First-principles data

According to transition-state theory on HSE06-D3(BJ)//r2SCAN+rVV10, the reaction O-Sn(NMe2)3* + H2O2 → O-Sn(NMe2)2(OOH)* + HNMe2 (co-reactant's ligand exchange; following O-H* + Sn(NMe2)4 → O-Sn(NMe2)3* + HNMe2; the grafted Sn is bonded to one O of the surface) on OH-terminated α-cristobalite SiO₂(101) with 4.9 OH nm⁻² as single silanols (simulation cell of area 1.63 nm²) (remark: r2SCAN+rVV10 missed its lab check on barriers; the products lie above the transition state) has a log10(r/s⁻¹) per free site from the gas at 1 Torr and 400 °C of 4.3, a log10(k_f/s⁻¹) at 100 °C starting from the adsorbed pre-reaction complex of 8.9, a log10(k_f/s⁻¹) at 200 °C starting from the adsorbed pre-reaction complex of 9.3, a log10(k_f/s⁻¹) at 300 °C starting from the adsorbed pre-reaction complex of 9.6 and a log10(k_f/s⁻¹) at 400 °C starting from the adsorbed pre-reaction complex of 9.8.